Simulation summary

formula & symmetry & case & theory & strain component in the direction normal to (110) [%] \\
\hline
MnFePtNi & P4mm & -2.4% biaxial strain in the (110) plane & GGA-PBEsol & 2.659 \\
tetragonal Nb$_{5}$Ge$_{3}$ & - & -4.5% biaxial strain in the (110) plane & GGA-PBE & 3.647 \\
BaFe$_{2}$PAs & I4mm & -1.5% biaxial strain in the (110) plane & GGA-PBEsol & 0.829 \\
LiCu$_{3}$ & I4/mmm & -1.5% biaxial strain in the (110) plane & GGA-PBE & 1.337 \\
LiBeAs & P4/nmm & +0.75% biaxial strain in the (110) plane & GGA-PBE & -0.732 \\
MgPd$_{6}$Au & P4/mmm & +3% biaxial strain in the (110) plane & GGA-PBEsol & -2.377 \\
SrTiO$_{3}$ & P4/mbm & -0.8% biaxial strain in the (110) plane & GGA-PBEsol & 0.489 \\
ordered InP$_{0.125}$As$_{0.875}$ & I$\bar{4}$2m & +0.75% biaxial strain in the (110) plane & GGA-PBEsol & -0.571 \\